Formula; Symmetry; System; Theory; Remark; Result
pyrite-type iridium oxide; -; C_O defect, 1 of 16 replaced; r2SCAN; -; "a-axis length 4.887 angstrom; doped-site bond distance d_avg, averaged over the 3 nearest neighbours 1.945 angstrom; relative change in mean atomic volume 0.350 %"
Y2Sc2AlN5; C2/m; (100) surface, t_film = 18.8 Å; LDA; -; ionisation energy 3.15 eV
anatase TiO2; I41/amd; P substituting for O, 1 in 20; PBEsol; -; substitution energy E_sub 7.16 eV
Ni7AgAu4In4; P-43m; -; HSE06; -; calculated Eg 0.00 eV
Pt4Cu3; I4/mmm; (100) surface, t_film = 6.8 Å; TM; -; near-Fermi-level density of states (DOS, window half-width ≈ 0.2 eV) 0.826 states/eV per atom
BaSrTiSnO6; F-43m; -; AM05+U; -; bulk modulus 164 GPa
CuBS2; I-42d; Al_B defect, 1 of 10 replaced; LDA; doubtful: it includes the strain energy of another functional's geometry; substitution energy E_sub -1.22 eV
PtAg2Cu3; Pmmm; (110) surface, t_film = 4.4 Å; r2SCAN; -; "average nearest-neighbor distance ⟨dNN⟩ 2.552 angstrom; slab thickness d between the centres of the outermost atoms 2.537 angstrom; minimum atomic pair distance r_min 2.465 angstrom"
FePt4; I4/m; (100) surface, 9.2 Å film; HSE12s; -; "near-Fermi-level density of states (DOS, window half-width ≈ 0.2 eV) 0.481 states/eV per atom; spin polarisation in the vicinity of the Fermi level -30.54 %; maximum spin magnetic moment on a single atom 3.974 Bohr magnetons"
Fe3Sn; P63/mmc; (10-10) surface, t_film = 4.6 Å; PBEsol; -; "near-Fermi-level density of states (DOS, window half-width ≈ 0.2 eV) 0.893 states/eV per atom; spin polarisation in the vicinity of the Fermi level -31.28 %; maximum spin magnetic moment on a single atom 2.508 Bohr magnetons"
ordered Ga0.25Al0.75P0.25As0.75; P3m1; neutral V_As defect (next to 3 Al and 1 Ga), 32-atom cell, μi = μi(pure element); PBEsol; -; E_form 3.58 eV
LaY2Ga3N6; C2; -; SOGGA; -; E_f -1.04 eV atom⁻¹